Computed values

SevenNet-0 (machine-learned potential) gives Y3Pt2Ni3 (space group P-62m) an average volume per atom of 19 Å³ per atom. MACE-MPA-0 (machine-learned potential) gives CoTiGeSi (space group Pmn2_1) an average volume per atom of 14 Å³ per atom. r2SCAN meta-GGA gives HfCe2O6 (space group P-3m1) an average volume per atom of 12 Å³ per atom. PET-MAD-S 1.6+D3(BJ) (machine-learned potential) predicts that InSe (space group C2/m) (-0.5% biaxial strain in the (100) plane) (remark: doubtful: it relaxed to a cell whose proportions differ from the given one's by over 8%) has an average volume per atom of 27 Å³ per atom.